BaCuSnSb (Cmcm) | r²SCAN+rVV10 | field gradient Vzz (Ba): 2.13 ×10²¹ V/m² | field gradient's asymmetry (Ba): 0.12 | quadrupole coupling size (Ba): 12.1 MHz | highest NQR line (Ba): 6.08 MHz | field gradient Vzz (Cu): -0.96 ×10²¹ V/m² | field gradient's asymmetry (Cu): 0.06
Th2CH2 (P-3m1) | r²SCAN | computed band gap: 0.00 eV
Y6Co2Ge (Immm) | r²SCAN | volume: 24.6 Å³/atom
Ta₄NiIr (I422) | r²SCAN | interband ε2 (0.5 eV): 76 | interband ε2 (0.75 eV): 52 | interband ε2 (1 eV): 47 | interband ε2 (1.25 eV): 42 | interband ε2 (1.5 eV): 36 | interband ε2 (2 eV): 26
Mg₄Pt₁₅In (P4/mmm) | r²SCAN | absorption of a small sphere in water (400 to 700 nm): 13 μm²/μm³ | absorption of a small sphere in water (700 to 1350 nm): 4.2 μm²/μm³
Y₃Au₇Si₄ (C2/m) | r²SCAN | resistivity times mean free path along worst axis: 29.4 ×10⁻¹⁶ Ω m²
Ba₄Fe₃O₁₀ (I4/mmm) | r²SCAN+U | magnetisation: 0.61 T | spin polarisation at Fermi level: 97 %
La₂NiPdSb₂ (P6̄m2) | r²SCAN | states at Fermi level with spin-orbit coupling: 0.26 per eV per atom
Tl₂PdF₆ (P3̄m1) | r²SCAN | shear modulus: 11.9 GPa | Young's modulus: 31.9 GPa | Poisson ratio: 0.34 | density: 7.30 g/cm³ | hydrostatic bulk modulus: 31.8 GPa | universal anisotropy index: 0.37
Sc₂MnGe₂ (C2/m) | r²SCAN | field gradient Vzz (Mn): -1.72 ×10²¹ V/m² | field gradient's asymmetry (Mn): 0.91 | quadrupole coupling size (Mn): 13.7 MHz | highest NQR line (Mn): 3.68 MHz
YMg₃Zn (P2₁/m) | r²SCAN | formation energy: -0.15 eV/atom
La₄Ir₃ (C2/m) | r²SCAN | resistivity times mean free path along worst axis: 21.9 ×10⁻¹⁶ Ω m²
ordered CaSn₀.₅Ge₀.₅ (P2₁/m) | r²SCAN | computed band gap with spin-orbit coupling: 0.00 eV
MgAgCd₂ (Pmmn) | r²SCAN | width of hyperbolic range: 0.00 eV | mean interband ε2 from 800 to 2500 nm: 22
K₄SnSiSe₆ (P1) | r²SCAN+rVV10 shifted to the HSE06 gap | refractive index at 589 nm (at 17° from a): 2.13 | refractive index at 589 nm (at 37° from c): 2.27 | refractive index at 589 nm (at 35° from b): 2.28
U2Os2Zn (Immm) | r²SCAN | electrons per atom (filled shells, Zn 3d): 9.9 | band centre from the Fermi level (filled shells, Zn 3d): -7.42 eV
KYbFeO₃ (Cmcm) | r²SCAN+U | magnetisation: 0.35 T
V₄N₃ (I4/mmm) | r²SCAN | mean Bader basin volume (V): 9.3 Å³ | mean Bader basin volume (N): 9.8 Å³
Ra₂CrNbO₆ (Fm3̄m) | r²SCAN+U | formation energy: -2.98 eV/atom
Ag4F3 (Amm2) | r²SCAN | elastic constant (C11): 89.9 GPa | elastic constant (C12): 82.5 GPa | elastic constant (C13): 56.8 GPa | elastic constant (C22): 106 GPa | elastic constant (C23): 60.0 GPa | elastic constant (C33): 73.7 GPa
VRuGe (P3̄m1) | r²SCAN | unscreened plasma energy of free electrons: 3.68 eV | least unscreened plasma energy over polarisations: 3.59 eV | lowest plasmon: 21.65 eV | sunlight absorbed by an opaque piece: 45 % | daylight through a 10 nm film: 18 % | width of hyperbolic range: 0.00 eV
NaAgSe (Pnma) | r²SCAN shifted to the HSE06 gap | refractive index at 589 nm (along a): 2.68 | refractive index at 589 nm (along b): 2.63 | refractive index at 589 nm (along c): 2.96
Al3Si (Pm-3m) | r²SCAN | colour CIELAB (L*): 96 | colour CIELAB (a*): -2 | colour CIELAB (b*): -1 | colour CIELAB (C*): 2
Cs₄KPu₃O₁₂ (Immm) | r²SCAN | mean electron effective mass: 2.90 m_e
CaLa₄Y₂ (R3̄m) | r²SCAN | volume: 37.6 Å³/atom
Au₄SiP₈ (I4₁/a) | r²SCAN shifted to the HSE06 gap | refractive index at long wavelengths: 3.97 | electronic permittivity: 15.8 | refractive index at 589 nm: 5.09 | birefringence at long wavelengths: 0.091 | birefringence at 589 nm: 0.127 | onset of direct absorption at 1 per μm: 1.66 eV
Ca₂NiGe₃ (Pmm2) | r²SCAN | elastic constant (C11): 128 GPa | elastic constant (C12): 27.1 GPa | elastic constant (C13): 75.7 GPa | elastic constant (C22): 93.9 GPa | elastic constant (C23): 15.4 GPa | elastic constant (C33): 161 GPa
Ca2NiIr3Sb4 (P-4m2) | r²SCAN | field gradient Vzz (Ca): 0.71 ×10²¹ V/m² | field gradient's asymmetry (Ca): 0.87 | quadrupole coupling size (Ca): 0.696 MHz | highest NQR line (Ca): 0.137 MHz | field gradient Vzz (Ni): 1.08 ×10²¹ V/m² | field gradient's asymmetry (Ni): 0.00
Ca₄CuZn (P4/mmm) | r²SCAN | field gradient Vzz (Cu): 0.36 ×10²¹ V/m² | field gradient's asymmetry (Cu): 0.00 | quadrupole coupling size (Cu): 1.92 MHz | highest NQR line (Cu): 0.960 MHz
KNaMoO₄ (P2₁/m) | r²SCAN shifted to the HSE06 gap | refractive index at long wavelengths: 1.72 | electronic permittivity: 2.96 | refractive index at 589 nm: 1.75 | birefringence at long wavelengths: 0.059 | birefringence at 589 nm: 0.063 | Abbe number: 34
thallium tetrafluoroborate (Pnma) | HSE06 | computed band gap: 6.86 eV
HfCrZn₁₁ (C2/m) | r²SCAN | states at the Fermi level: 0.25 per eV per atom